DFT results

When an In dopant on a Hf site paired with a Nb dopant on a Hf site in monoclinic hafnia (global-minimum configuration found for each charge state) is calculated with DD-r2SCAN (remark: not checked against measurements), the relaxation volume in charge state +1 with the Fermi level at the valence band maximum is -0.6 Å3 and the relaxation volume ΔV_rel of the +1 charge state, Fermi energy at the conduction band edge is 0.7 Å3.
We ran DFT-PBEsol on a substitutional Zr atom in face-centered cubic gold (remark: this method missed its lab check) and found that its defect relaxation volume is 3.6 Å3, its dE_f/dε for biaxial strain in the (111) plane, tension positive is -24 meV/% and its strain derivative of the defect formation energy under uniaxial tension along [100] is -3 meV/%.
We ran DFT (r2SCAN) on off-center substitutional H at the Si site in vanadium disilicide (P6222) (remark: another form may be the real one) and found that its relaxation volume V_rel calculated with a supercell of 243 lattice sites is -1.8 Å3 and its QTAIM charge of the H defect atom is -0.41 e.
We ran DFT (r2SCAN) on diffusion of interstitial I in titanium aluminum nitride (TiAlN2) (I41/amd) (ground state I on a N site with the N kicked out, highest saddle point for 3D migration, I coordinated by 4 N, 2 Al and 2 Ti, host Al displaced from lattice sites) (remark: rough, from a coarse k-mesh) and found that its defect relaxation volume is 38.6 Å3.
When a Sb dopant on a Ga site in zinc-blende gallium(III) phosphide (F-43m) (global-minimum configuration found for each charge state) is calculated with DFT (r2SCAN) (remark: not checked against measurements), the relaxation volume in charge state +1 with the Fermi level at the valence band maximum is 16.2 Å3, the relaxation volume ΔV_rel of the +1 charge state, Fermi energy at the conduction band edge is 13.1 Å3, the ∂E^f/∂ε_biax, (001) plane, tensile ε > 0, q = +1, E_F = VBM is -102 meV/% and the dE^f/dε under [110] uniaxial tension, charge state +1, E_F = E_V is -50 meV/%.
When a Ru dopant on an In site in zinc-blende indium(III) phosphide (global-minimum configuration found for each charge state) is calculated with hybrid DFT (HSE06) (remark: the spin is unsure), the relaxation volume in charge state -1 with the Fermi level at the valence band maximum is -15.7 Å3, the relaxation volume ΔV_rel of the -1 charge state, Fermi energy at the conduction band edge is -29.8 Å3, the ∂E^f/∂ε_biax, (001) plane, tensile ε > 0, q = -1, E_F = VBM is 63 meV/%, the dE_f/dε for uniaxial stress ∥ [110] (ε > 0 in tension, q = -1, E_F = E_VBM, min. over orientations) is 11 meV/% and the max. dE_f/dε over orientations (uniaxial stress ∥ [110], tensile ε > 0, q = -1, E_F = E_VBM) is 51 meV/%.
We ran hybrid DFT (HSE06) on an Y dopant on a Zr site paired with a vacancy on the O sublattice in baddeleyite (zirconium dioxide) (global-minimum configuration found for each charge state) (remark: not checked against measurements) and found that its relaxation volume in charge state +1 with the Fermi level at the valence band maximum is 4.7 Å3, its relaxation volume ΔV_rel of the +1 charge state, Fermi energy at the conduction band edge is 4.1 Å3, its ∂E^f/∂ε_biax, (001) plane, tensile ε > 0, q = +1, E_F = VBM is -36 meV/% and its dE^f/dε under [100] uniaxial tension, charge state +1, E_F = E_V is -3 meV/%.
We ran hybrid DFT (HSE06) on an Al dopant on a Si site paired with an As dopant on a Si site in alpha-quartz silicon dioxide (global-minimum configuration found for each charge state) (remark: the pair may not be bound; not checked against measurements) and found that its relaxation volume in charge state -2 with the Fermi level at the valence band maximum is 25.3 Å3, its relaxation volume ΔV_rel of the -2 charge state, Fermi energy at the conduction band edge is -8.4 Å3, its ∂E^f/∂ε_biax, (001) plane, tensile ε > 0, q = -2, E_F = VBM is -62 meV/%, its dE_f/dε for uniaxial stress ∥ [100] (ε > 0 in tension, q = -2, E_F = E_VBM, min. over orientations) is -42 meV/% and its max. dE_f/dε over orientations (uniaxial stress ∥ [100], tensile ε > 0, q = -2, E_F = E_VBM) is -17 meV/%.
When a Si-on-Hf antisite paired with a vacancy on the O sublattice in hafnon (hafnium orthosilicate) (global-minimum configuration found for each charge state) is calculated with DD-r2SCAN (remark: not checked against measurements), the relaxation volume in charge state -1 with the Fermi level at the valence band maximum is -0.6 Å3 and the relaxation volume ΔV_rel of the -1 charge state, Fermi energy at the conduction band edge is -4.5 Å3.
When an interstitial He atom in ruthenium monosilicide (Pm-3m) (most favorable position, He surrounded by 1 Si and 1 Ru atoms) is calculated with DFT (r2SCAN) (remark: rough, from a coarse k-mesh), the defect relaxation volume is 9.7 Å3.
We ran hybrid DFT (HSE06) on a C dopant on an O site paired with a Sr dopant on a Hf site in HZO (Pc) (ordered alloy, lowest-energy configuration for each charge state) (remark: not checked against measurements) and found that its relaxation volume in charge state -1 with the Fermi level at the valence band maximum is 16.9 Å3 and its relaxation volume ΔV_rel of the -1 charge state, Fermi energy at the conduction band edge is 15.2 Å3.
When a substitutional Se atom paired with a substitutional Te atom in diamond cubic silicon (Fd-3m) (global-minimum configuration found for each charge state) is calculated with DFT (r2SCAN), the relaxation volume ΔV_rel of the 0 charge state is 15.9 Å3, the formation energy sensitivity to equibiaxial tensile strain in the (001) plane for the defect with charge 0, ∂E_form/∂ε is -122 meV/%, the dE_f/dε for uniaxial stress ∥ [110] (ε > 0 in tension, q = 0, min. over orientations) is -66 meV/% and the strain derivative of the defect formation energy for uniaxial stress along [110] (tensile strain positive), charge state 0, maximum over defect orientations is -48 meV/%.
We ran r2SCAN (VASP) on Fe_In at the (111) intrinsic stacking fault in indium(III) arsenide (F-43m) (net charge 0 e) and found that its relaxation volume Ω_rel in the bulk-like region distant from the fault is -15.4 Å3.
We ran DFT (r2SCAN) on an interstitial O atom in dimolybdenum carbide (Pbcn) (lowest-energy O interstitial, CN = 4 Mo, off-lattice displacement of host C) (remark: rough, from a coarse k-mesh) and found that its defect relaxation volume is 8.9 Å3.
When diffusion of interstitial H in tungsten disilicide (I4/mmm) (highest saddle point along the three-dimensional migration path, H with 2 Si in its first coordination shell) is calculated with DFT (r2SCAN) (remark: rough, from a coarse k-mesh), the defect relaxation volume is 3.8 Å3.
When a B dopant on a C site paired with a Si-on-C antisite in 4H-silicon carbide (global-minimum configuration found for each charge state) is calculated with DD-r2SCAN (remark: not checked against measurements), the relaxation volume ΔV_rel of the 0 charge state is 19.3 Å3, the formation energy sensitivity to equibiaxial tensile strain in the (001) plane for the defect with charge 0, ∂E_form/∂ε is -447 meV/%, the dE_f/dε for uniaxial stress ∥ [100] (ε > 0 in tension, q = 0, min. over orientations) is -230 meV/% and the strain derivative of the defect formation energy for uniaxial stress along [100] (tensile strain positive), charge state 0, maximum over defect orientations is -84 meV/%.
When a N dopant on an O site paired with a Zn dopant on a Sn site in cassiterite (stannic oxide) (global-minimum configuration found for each charge state) is calculated with DFT (r2SCAN) (remark: not checked against measurements), the relaxation volume in charge state +3 with the Fermi level at the valence band maximum is 7.5 Å3, the relaxation volume ΔV_rel of the +3 charge state, Fermi energy at the conduction band edge is 33.2 Å3, the ∂E^f/∂ε_biax, (001) plane, tensile ε > 0, q = +3, E_F = VBM is -114 meV/%, the dE_f/dε for uniaxial stress ∥ [100] (ε > 0 in tension, q = +3, E_F = E_VBM, min. over orientations) is -43 meV/% and the max. dE_f/dε over orientations (uniaxial stress ∥ [100], tensile ε > 0, q = +3, E_F = E_VBM) is -3 meV/%.
We ran r2SCAN (VASP) on Be on Ag's site at the coherent twin boundary on (111) in Ag (Fm-3m) and found that its relaxation volume Ω_rel in the bulk-like region distant from the fault is -12.5 Å3.
We ran DFT (r2SCAN) on Ga on As's site next to a vacancy of As in zinc-blende GaAs (F-43m) (in its lowest form at each charge) and found that its relaxation volume ΔV_rel of the 0 charge state is -7.9 Å3, its biaxial strain coefficient of the defect formation energy ((001) plane, tensile positive), lowest value over all orientations, charge state 0 is 33 meV/%, its largest (most positive or least negative) strain derivative of the formation energy among defect orientations, (001) biaxial tension, q = 0 is 56 meV/%, its dE_f/dε for uniaxial stress ∥ [110] (ε > 0 in tension, q = 0, min. over orientations) is -45 meV/% and its strain derivative of the defect formation energy for uniaxial stress along [110] (tensile strain positive), charge state 0, maximum over defect orientations is 100 meV/%.
We ran DFT (r2SCAN) on a La dopant on an Al site paired with an O interstitial in α-aluminum oxide (R-3c) (global-minimum configuration found for each charge state) (remark: not checked against measurements) and found that its relaxation volume in charge state -2 with the Fermi level at the valence band maximum is 29.3 Å3, its relaxation volume ΔV_rel of the -2 charge state, Fermi energy at the conduction band edge is 13.4 Å3, its ∂E^f/∂ε_biax, (001) plane, tensile ε > 0, q = -2, E_F = VBM is -1104 meV/%, its dE_f/dε for uniaxial stress ∥ [100] (ε > 0 in tension, q = -2, E_F = E_VBM, min. over orientations) is -417 meV/% and its max. dE_f/dε over orientations (uniaxial stress ∥ [100], tensile ε > 0, q = -2, E_F = E_VBM) is -367 meV/%.
When a Hf dopant on a Ga site paired with a Mg dopant on a Ga site in beta-gallium(III) oxide (C2/m) (global-minimum configuration found for each charge state) is calculated with DD-r2SCAN (remark: not checked against measurements), the relaxation volume in charge state +1 with the Fermi level at the valence band maximum is 12.0 Å3 and the relaxation volume ΔV_rel of the +1 charge state, Fermi energy at the conduction band edge is 19.2 Å3.
When a Sb dopant on a B site in cubic boron arsenide (global-minimum configuration found for each charge state) is calculated with hybrid DFT (HSE06) (remark: not checked against measurements), the relaxation volume in charge state +1 with the Fermi level at the valence band maximum is 25.1 Å3, the relaxation volume ΔV_rel of the +1 charge state, Fermi energy at the conduction band edge is 24.0 Å3, the ∂E^f/∂ε_biax, (001) plane, tensile ε > 0, q = +1, E_F = VBM is -347 meV/% and the dE^f/dε under [110] uniaxial tension, charge state +1, E_F = E_V is -170 meV/%.
We ran hybrid DFT (HSE06) on an Y dopant on a Ca site paired with an interstitial H atom in calcium fluoride (Fm-3m) (global-minimum configuration found for each charge state) (remark: not checked against measurements) and found that its relaxation volume ΔV_rel of the 0 charge state is 2.6 Å3, its biaxial strain coefficient of the defect formation energy ((001) plane, tensile positive), lowest value over all orientations, charge state 0 is -33 meV/%, its largest (most positive or least negative) strain derivative of the formation energy among defect orientations, (001) biaxial tension, q = 0 is -13 meV/%, its dE_f/dε for uniaxial stress ∥ [110] (ε > 0 in tension, q = 0, min. over orientations) is -8 meV/% and its strain derivative of the defect formation energy for uniaxial stress along [110] (tensile strain positive), charge state 0, maximum over defect orientations is -3 meV/%.
When a Zn dopant on a Ga site paired with a vacancy on the N sublattice in wurtzite gallium(III) nitride (P63mc) (global-minimum configuration found for each charge state) is calculated with DD-r2SCAN (remark: not checked against measurements), the relaxation volume ΔV_rel of the 0 charge state is -1.3 Å3, the formation energy sensitivity to equibiaxial tensile strain in the (001) plane for the defect with charge 0, ∂E_form/∂ε is 38 meV/% and the slope of defect formation energy vs. axial tensile strain, uniaxial stress in the [100] direction, q = 0 is 13 meV/%.
We ran DFT (r2SCAN) on Cd on Zr's site in rock-salt ZrN (Fm-3m) (remark: not checked against measurements) and found that its defect relaxation volume is 2.5 Å3, its dE_f/dε for biaxial strain in the (001) plane, tension positive is -64 meV/% and its strain derivative of the defect formation energy under uniaxial tension along [100] is -26 meV/%.
We ran DFT (r2SCAN) on H trapped at a vacancy of Ta in TiTaN2 (I41/amd) (H next to 1 N, one Ti atom moved from its own site to a site of Ta) (remark: the real crystal is probably full of vacancies, unlike this ideal one; rough, from a coarse k-mesh) and found that its defect relaxation volume is -2.4 Å3.
When Te on As's site next to a vacancy of Ga in CuAu-I ordered InGaAs2 (P-4m2) (an ordered alloy, in its lowest form at each charge) is calculated with DFT (r2SCAN) (remark: not checked against measurements), the relaxation volume in charge state -1 with the Fermi level at the valence band maximum is -3.5 Å3, the relaxation volume ΔV_rel of the -1 charge state, Fermi energy at the conduction band edge is -18.9 Å3, the ∂E^f/∂ε_biax, (001) plane, tensile ε > 0, q = -1, E_F = VBM is 12 meV/%, the min ∂E_form/∂ε for uniaxial stress along tetragonal [100], tension positive, minimum taken over orientations, charge state q = -1, ε_F = VBM is -6 meV/% and the formation energy change per unit tensile strain under uniaxial stress along [100] (tetragonal axes), highest value over orientations, q = -1, E_F at the valence band maximum is 17 meV/%.
When Mg on C's site next to a vacancy of C in C (Fd-3m) (in its lowest form at each charge) is calculated with DD-r2SCAN, the relaxation volume in charge state -2 with the Fermi level at the valence band maximum is 6.4 Å3, the relaxation volume ΔV_rel of the -2 charge state, Fermi energy at the conduction band edge is 4.6 Å3, the ∂E^f/∂ε_biax, (001) plane, tensile ε > 0, q = -2, E_F = VBM is -333 meV/%, the dE_f/dε for uniaxial stress ∥ [110] (ε > 0 in tension, q = -2, E_F = E_VBM, min. over orientations) is -255 meV/% and the max. dE_f/dε over orientations (uniaxial stress ∥ [110], tensile ε > 0, q = -2, E_F = E_VBM) is -75 meV/%.
We ran hybrid DFT (HSE06) on a Mg dopant on an In site paired with a Mg dopant on an In site in bixbyite indium(III) oxide (Ia-3) (global-minimum configuration found for each charge state) (remark: not checked against measurements) and found that its relaxation volume ΔV_rel of the 0 charge state is -7.3 Å3, its biaxial strain coefficient of the defect formation energy ((001) plane, tensile positive), lowest value over all orientations, charge state 0 is 38 meV/%, its largest (most positive or least negative) strain derivative of the formation energy among defect orientations, (001) biaxial tension, q = 0 is 162 meV/%, its dE_f/dε for uniaxial stress ∥ [110] (ε > 0 in tension, q = 0, min. over orientations) is 7 meV/% and its strain derivative of the defect formation energy for uniaxial stress along [110] (tensile strain positive), charge state 0, maximum over defect orientations is 85 meV/%.
We ran DFT-PBEsol on an interstitial Zn atom in wurtzite beryllia (lowest-energy structure on the migration pathway) (remark: not checked against measurements) and found that its relaxation volume in charge state +2 with the Fermi level at the valence band maximum is 16.0 Å3 and its relaxation volume ΔV_rel of the +2 charge state, Fermi energy at the conduction band edge is 31.4 Å3.
We ran DFT (r2SCAN) on diffusion of interstitial F in tungsten semicarbide (P-31m) (F adjacent to 6 W and 3 C at the highest saddle for diffusion parallel to the (001) plane) (remark: rough, from a coarse k-mesh) and found that its defect relaxation volume is 9.3 Å3.
When a Li dopant on a Zn site paired with a Li dopant on a Zn site in wurtzite zinc(II) oxide (P63mc) (global-minimum configuration found for each charge state) is calculated with DD-r2SCAN (remark: the pair may not be bound; not checked against measurements), the relaxation volume in charge state -2 with the Fermi level at the valence band maximum is -6.1 Å3, the relaxation volume ΔV_rel of the -2 charge state, Fermi energy at the conduction band edge is -11.0 Å3, the ∂E^f/∂ε_biax, (001) plane, tensile ε > 0, q = -2, E_F = VBM is 66 meV/%, the dE_f/dε for uniaxial stress ∥ [100] (ε > 0 in tension, q = -2, E_F = E_VBM, min. over orientations) is 16 meV/% and the max. dE_f/dε over orientations (uniaxial stress ∥ [100], tensile ε > 0, q = -2, E_F = E_VBM) is 19 meV/%.